Calculated properties

CsNaCdCl<sub>4</sub> (P2<sub>1</sub>/m) by HSE => theoretical least direct gap 5.26 eV, theoretical band gap with spin-orbit coupling 5.25 eV
SrMn<sub>2</sub>Ge<sub>2</sub> (I4/mmm) by r²SCAN => mean Bader charge (Sr) 1.38 e, mean Bader charge (Mn) 0.48 e, mean Bader charge (Ge) -1.17 e